Q: What does r2SCAN+rVV10 give for Ba2MgPd in R3m?
A: The average Bader volume of Ba is 48.8 Å³, the average Bader volume of Mg is 17.3 Å³ and the average Bader volume of Pd is 45.8 Å³.

Task: estimate the DFT-r2SCAN result for Lu5Ge3O in P63/mcm, #193.
Answer: average Bader volume of Lu 15.1 Å³, average Bader volume of Ge 29.3 Å³ and average Bader volume of O 12.8 Å³

Task: estimate the DFT-r2SCAN result for SmCoAsO in P4/nmm, #129.
Answer: average Bader volume of Sm 16.2 Å³, average Bader volume of Co 13.0 Å³, average Bader volume of As 22.2 Å³ and average Bader volume of O 12.7 Å³

Q: What does DFT-r2SCAN give for NbNi12Zn3 in P4/mmm, #123?
A: The average Bader volume of Nb is 11.9 Å³, the average Bader volume of Ni is 11.4 Å³ and the average Bader volume of Zn is 10.5 Å³.

Task: estimate the DFT-r2SCAN result for CaY2IrO6 in P21/c, #14.
Answer: average Bader volume of Y 12.7 Å³, average Bader volume of Ca 10.7 Å³, average Bader volume of Ir 12.2 Å³ and average Bader volume of O 13.0 Å³

Task: estimate the DFT-r2SCAN result for BaIr2Ga3 in Cmcm, #63.
Answer: average Bader volume of Ba 25.6 Å³, average Bader volume of Ir 22.5 Å³ and average Bader volume of Ga 15.6 Å³

Task: estimate the DFT-r2SCAN result for La3Pd3Pt in Imm2.
Answer: average Bader volume of La 22.5 Å³, average Bader volume of Pd 25.8 Å³ and average Bader volume of Pt 26.2 Å³

Q: What does DFT-r2SCAN give for Y2AlSi2 in P4/mbm, #127?
A: The average Bader volume of Y is 16.0 Å³, the average Bader volume of Al is 17.1 Å³ and the average Bader volume of Si is 26.1 Å³.

Q: What does r2SCAN+rVV10 give for C12H16K2N12O16Zn in C2/m, #12?
A: The average Bader volume of K is 19.6 Å³, the average Bader volume of Zn is 9.2 Å³, the average Bader volume of C is 3.8 Å³, the average Bader volume of O is 16.7 Å³, the average Bader volume of N is 12.5 Å³ and the average Bader volume of H is 1.9 Å³.

Task: estimate the DFT-r2SCAN result for CaPt2SnSi in P4/nmm, #129.
Answer: average Bader volume of Ca 13.5 Å³, average Bader volume of Pt 25.9 Å³, average Bader volume of Sn 20.6 Å³ and average Bader volume of Si 11.8 Å³

Task: estimate the r2SCAN+rVV10 result for Mn2TeSe3 in P-3m1.
Answer: average Bader volume of Mn 10.8 Å³, average Bader volume of Te 31.3 Å³ and average Bader volume of Se 26.7 Å³

Task: estimate the DFT-r2SCAN result for Nb2RuB2 in Immm, #71.
Answer: average Bader volume of Nb 12.7 Å³, average Bader volume of Ru 15.7 Å³ and average Bader volume of B 9.3 Å³